* Ga3Al2N2As3 (space group R3m, rhombohedral), uniaxially strained by -2.25% along [0001], zero transverse strain: DFT (PBE) average nearest-neighbor distance ⟨d_NN⟩ 2.178 Å, minimum first-shell distance around Al 2.183 Å, first-shell Al bond distance (max.) 2.413 Å
* ZrSi3O8 (space group C2), +3% shear strain between [010] and [100]: DFT (PBEsol) average nearest-neighbor distance ⟨d_NN⟩ 1.650 Å, minimum first-shell distance around O 1.619 Å, first-shell O bond distance (max.) 1.633 Å
* YSc4GaN6 (space group P4mm, tetragonal), uniaxially strained by +2% along [001], zero transverse strain: DFT (PBEsol) average nearest-neighbor distance ⟨d_NN⟩ 2.161 Å, minimum first-shell distance around N 2.023 Å, first-shell N bond distance (max.) 2.585 Å
* ZrSSe, sheet: DFT-LDA average nearest-neighbor distance ⟨d_NN⟩ 2.561 Å, distance between the outermost atomic planes 3.197 Å, lattice constant a 3.656 Å, cell length b 6.326 Å, mean bond length between the Zr site and its 6 nearest neighbours 2.593 Å
* BaSiSb2 (space group P3m1, trigonal), same cell size and shape as EuSiSb2: DFT (PBEsol) average nearest-neighbor distance ⟨d_NN⟩ 2.676 Å, mean bond length between the Ba site and its 4 nearest neighbours 3.257 Å
* Ag2Cu3Al5 (space group C2/m, monoclinic), [001]–[010] shear strain: +4.5%: DFT (PBEsol) average nearest-neighbor distance ⟨d_NN⟩ 2.470 Å, minimum first-shell distance around Ag 2.630 Å, first-shell Ag bond distance (max.) 2.779 Å
* ScAsSe2Te2 (space group P-6m2, hexagonal), same cell size and shape as ScPSe2Te2: PBE+D3(BJ) average nearest-neighbor distance ⟨d_NN⟩ 2.763 Å, mean bond length between the As site and its 6 nearest neighbours 2.870 Å
* Ta2CrC3 (space group C2/m, monoclinic), same cell size and shape as Ta2WC3: DFT (PBEsol) average nearest-neighbor distance ⟨d_NN⟩ 2.152 Å, mean bond length between the Cr site and its 6 nearest neighbours 2.172 Å
* MgZnO2 (space group Pm, monoclinic), [001]–[010] shear strain: +2.25%: DFT (PBEsol) average nearest-neighbor distance ⟨d_NN⟩ 1.969 Å, minimum first-shell distance around Zn 1.969 Å, first-shell Zn bond distance (max.) 1.987 Å
* In2Ga3N5 (space group R3m, rhombohedral), under biaxial strain of -3.6% in the (0001) plane, other dimensions fixed: DFT (PBEsol) average nearest-neighbor distance ⟨d_NN⟩ 1.954 Å, minimum first-shell distance around Ga 1.883 Å, first-shell Ga bond distance (max.) 1.950 Å
* ZrNBr, isolated sheet: DFT (PBE) average nearest-neighbor distance ⟨d_NN⟩ 2.357 Å, distance between the outermost atomic planes 5.967 Å, lattice constant a 3.618 Å, cell length b 4.127 Å, mean bond length between the Zr site and its 4 nearest neighbours 2.149 Å
* HfTi7Si8 (space group Pm), +1% uniaxial strain along [010], other dimensions held: r2SCAN meta-GGA average nearest-neighbor distance ⟨d_NN⟩ 2.497 Å, minimum first-shell distance around Hf 2.631 Å, first-shell Hf bond distance (max.) 2.819 Å
* stannite Cu2MnSnS4 (space group I-42m), +1.5% uniaxial strain along [100], other dimensions held: DFT (PBE) average nearest-neighbor distance ⟨d_NN⟩ 2.363 Å, minimum first-shell distance around Sn 2.489 Å, first-shell Sn bond distance (max.) 2.489 Å
* WVS2Te2, isolated sheet, same cell size and shape as WMoS2Te2: DFT (PBE) average nearest-neighbor distance ⟨d_NN⟩ 2.482 Å, distance between the outermost atomic planes 3.316 Å, mean bond length between the V site and its 6 nearest neighbours 2.537 Å
* MnSiN2 (space group Pna21, orthorhombic), [100]–[001] shear strain: +4.5%: DFT (PBE) average nearest-neighbor distance ⟨d_NN⟩ 1.835 Å, minimum first-shell distance around Mn 2.069 Å, first-shell Mn bond distance (max.) 2.119 Å
* InAsSTe2, isolated sheet, same cell size and shape as InSbSTe2: DFT (PBE) average nearest-neighbor distance ⟨d_NN⟩ 2.807 Å, distance between the outermost atomic planes 6.427 Å, mean bond length between the As site and its 3 nearest neighbours 2.643 Å